Simulation summary

RPBE + a Boltzmann size-effect model gives Ni3Sb (Pmmn) (averaged over orientations, single crystal with fully diffuse surfaces, with the a axis shorter than b) (remark: not checked against measurements; its bulk resistivity comes from a calculation that missed its lab check) an electrical resistivity as a 5 nm thin film at 295 K of 24.8 uOhm cm, an electrical resistivity as a 10 nm thin film at 295 K of 19.9 uOhm cm, an electrical resistivity as a 20 nm thin film at 295 K of 17.4 uOhm cm and an electrical resistivity as a 50 nm thin film at 295 K of 16.0 uOhm cm. r2SCAN + a Boltzmann size-effect model gives B20 PtAl ((111)-oriented single crystal, current in the (111) plane at 90° to [10-1], completely diffuse boundary scattering at the surfaces) (remark: not checked against measurements; its bulk resistivity comes from a calculation that missed its lab check; leaves out conduction by topological surface states) an electrical resistivity as a 5 nm thin film at 295 K of 60.2 uOhm cm, an electrical resistivity as a 10 nm thin film at 295 K of 42.1 uOhm cm and an electrical resistivity as a 20 nm thin film at 295 K of 32.1 uOhm cm. r2SCAN + a Boltzmann size-effect model predicts that LuSi (lutetium monosilicide) (Cmcm, #63) (single-crystalline, (011) top surface, I ∥ [100], specularity parameter p = 0 at all surfaces) (remark: not checked against measurements; its bulk resistivity comes from a calculation that missed its lab check) has an electrical resistivity as a 5 nm thin film at 295 K of 123 uOhm cm, an electrical resistivity as a 10 nm thin film at 295 K of 87.4 uOhm cm and an electrical resistivity as a 20 nm thin film at 295 K of 69.0 uOhm cm. r2SCAN+SOC + a Boltzmann size-effect model gives hexagonal Laves phase LuOs2 (orientation-averaged, single crystal, diffuse surface scattering (p = 0)) (remark: not checked against measurements; its bulk resistivity comes from a calculation that missed its lab check; the mean free path is too short for Boltzmann transport to be reliable) an electrical resistivity as a 5 nm thin film at 295 K of 145 uOhm cm, an electrical resistivity as a 10 nm thin film at 295 K of 138 uOhm cm, an electrical resistivity as a 20 nm thin film at 295 K of 134 uOhm cm and an electrical resistivity as a 50 nm thin film at 295 K of 132 uOhm cm. r2SCAN + a Boltzmann size-effect model gives YRu2Si2 (I4/mmm, #139) ((111)-oriented single crystal, current in the (111) plane at 90° to [1-10], completely diffuse boundary scattering at the surfaces) (remark: not checked against measurements; its bulk resistivity comes from a calculation that missed its lab check) an electrical resistivity as a 5 nm thin film at 295 K of 19.5 uOhm cm, an electrical resistivity as a 10 nm thin film at 295 K of 15.8 uOhm cm and an electrical resistivity as a 20 nm thin film at 295 K of 13.7 uOhm cm. r2SCAN + a Boltzmann size-effect model predicts that face-centered tetragonal indium (orientation-averaged, single crystal, diffuse surface scattering (p = 0)) has an electrical resistivity as a 5 nm thin film at 295 K of 17.2 uOhm cm, an electrical resistivity as a 10 nm thin film at 295 K of 13.6 uOhm cm, an electrical resistivity as a 20 nm thin film at 295 K of 11.7 uOhm cm and an electrical resistivity as a 50 nm thin film at 295 K of 10.7 uOhm cm. r2SCAN + a Boltzmann size-effect model gives Pt2Al3 (P-3m1, #164) ((0001)-oriented single crystal, current in the (0001) plane at 90° to [11-20], completely diffuse boundary scattering at the surfaces) (remark: not checked against measurements; its bulk resistivity comes from a calculation that missed its lab check) an electrical resistivity as a 5 nm thin film at 295 K of 14.8 uOhm cm, an electrical resistivity as a 10 nm thin film at 295 K of 10.3 uOhm cm and an electrical resistivity as a 20 nm thin film at 295 K of 7.75 uOhm cm. r2SCAN + a Boltzmann size-effect model predicts that rock-salt niobium carbide (Fm-3m, #225) (orientation-averaged, single crystal, diffuse surface scattering (p = 0)) (remark: not checked against measurements; its bulk resistivity comes from a calculation that missed its lab check) has an electrical resistivity as a 5 nm thin film at 295 K of 31.5 uOhm cm, an electrical resistivity as a 10 nm thin film at 295 K of 27.8 uOhm cm, an electrical resistivity as a 20 nm thin film at 295 K of 26.1 uOhm cm and an electrical resistivity as a 50 nm thin film at 295 K of 25.1 uOhm cm. r2SCAN+SOC + a Boltzmann size-effect model predicts that Li2MgIn (Fm-3m, #225) (orientation-averaged, single crystal, diffuse surface scattering (p = 0)) (remark: not checked against measurements; its bulk resistivity comes from a calculation that missed its lab check) has an electrical resistivity as a 5 nm thin film at 295 K of 20.2 uOhm cm, an electrical resistivity as a 10 nm thin film at 295 K of 14.8 uOhm cm, an electrical resistivity as a 20 nm thin film at 295 K of 11.8 uOhm cm and an electrical resistivity as a 50 nm thin film at 295 K of 10.1 uOhm cm. r2SCAN + a Boltzmann size-effect model gives CaCu5-type YCu5 (P6/mmm, #191) (single-crystalline, (10-11) top surface, I ∥ [-12-10], specularity parameter p = 0 at all surfaces) (remark: not checked against measurements; its bulk resistivity comes from a calculation that missed its lab check) an electrical resistivity as a 5 nm thin film at 295 K of 23.6 uOhm cm, an electrical resistivity as a 10 nm thin film at 295 K of 18.1 uOhm cm and an electrical resistivity as a 20 nm thin film at 295 K of 15.0 uOhm cm. r2SCAN + a Boltzmann size-effect model predicts that Au2Be (I4/mmm, #139) (single-crystalline, (100) top surface, I ∥ [010], specularity parameter p = 0 at all surfaces) (remark: not checked against measurements; its bulk resistivity comes from a calculation that missed its lab check) has an electrical resistivity as a 5 nm thin film at 295 K of 18.0 uOhm cm, an electrical resistivity as a 10 nm thin film at 295 K of 13.1 uOhm cm and an electrical resistivity as a 20 nm thin film at 295 K of 10.5 uOhm cm. r2SCAN + a Boltzmann size-effect model gives Re2C (P63/mmc, #194) (single-crystalline, (10-10) top surface, I ∥ [-12-10], specularity parameter p = 0 at all surfaces) (remark: not checked against measurements; its bulk resistivity comes from a calculation that missed its lab check) an electrical resistivity as a 5 nm thin film at 295 K of 25.0 uOhm cm, an electrical resistivity as a 10 nm thin film at 295 K of 18.4 uOhm cm and an electrical resistivity as a 20 nm thin film at 295 K of 14.7 uOhm cm. r2SCAN + a Boltzmann size-effect model gives C15 TiCr2 (single-crystalline, (111) top surface, I ∥ [10-1], specularity parameter p = 0 at all surfaces) (remark: not checked against measurements; its bulk resistivity comes from a calculation that missed its lab check) an electrical resistivity as a 5 nm thin film at 295 K of 26.0 uOhm cm, an electrical resistivity as a 10 nm thin film at 295 K of 20.2 uOhm cm and an electrical resistivity as a 20 nm thin film at 295 K of 17.1 uOhm cm. PBEsol + a Boltzmann size-effect model predicts that SrAg2Ge2 (I4/mmm, #139) (orientation-averaged, single crystal, diffuse surface scattering (p = 0)) (remark: not checked against measurements; its bulk resistivity comes from a calculation that missed its lab check) has an electrical resistivity as a 5 nm thin film at 295 K of 27.3 uOhm cm, an electrical resistivity as a 10 nm thin film at 295 K of 20.2 uOhm cm, an electrical resistivity as a 20 nm thin film at 295 K of 16.3 uOhm cm and an electrical resistivity as a 50 nm thin film at 295 K of 14.0 uOhm cm. r2SCAN + a Boltzmann size-effect model predicts that ZrNi2Si2 (I4/mmm, #139) (single-crystalline, (101) top surface, I ∥ [010], specularity parameter p = 0 at all surfaces) (remark: not checked against measurements; its bulk resistivity comes from a calculation that missed its lab check) has an electrical resistivity as a 5 nm thin film at 295 K of 30.3 uOhm cm, an electrical resistivity as a 10 nm thin film at 295 K of 22.7 uOhm cm and an electrical resistivity as a 20 nm thin film at 295 K of 19.0 uOhm cm. r2SCAN + a Boltzmann size-effect model predicts that ZrIr (Cmcm, #63) ((100)-oriented single crystal, current in the (100) plane at 90° to [001], completely diffuse boundary scattering at the surfaces) (remark: not checked against measurements; its bulk resistivity comes from a calculation that missed its lab check) has an electrical resistivity as a 5 nm thin film at 295 K of 96.9 uOhm cm, an electrical resistivity as a 10 nm thin film at 295 K of 70.8 uOhm cm and an electrical resistivity as a 20 nm thin film at 295 K of 56.2 uOhm cm.